First-principles data

Crystal; Space group; System; Theory; Remark; Result
hafnium oxide phosphate (Hf2O(PO4)2); Cmce, orthorhombic; wavelength: 248, thickness: 2000, diameter: 80, bias: 5, gap: HSE06, bands: semilocal; a photodiode's simulation (drift-diffusion, with HSE06's gap and AMSET on r2SCAN's bands); -; "quantum efficiency η at λ = 248 nm 0.00 %; product of 3 dB bandwidth and QE 0.00 GHz"
Mg2Te3O8; C2/c, monoclinic; wavelength: 248, thickness: 2000, diameter: 80, bias: 5, gap: HSE06, bands: semilocal, shift: 0.3; a photodiode's simulation (drift-diffusion from r2SCAN and HSE06, with an input set by hand); with an input set by hand; "quantum efficiency η at λ = 248 nm 0.00 %; product of 3 dB bandwidth and QE 0.00 GHz"
Ba2SrUO6; P2_1/c, monoclinic; -; a photodiode's simulation (drift-diffusion, with HSE06's gap and AMSET on r2SCAN's bands); -; quantum efficiency η at λ = 248 nm 100 %
ordered Sc0.5Al0.5N; Pna2_1, orthorhombic; -; a photodiode's simulation (drift-diffusion, with HSE06's gap and AMSET on r2SCAN's bands); -; quantum efficiency η at λ = 248 nm 100 %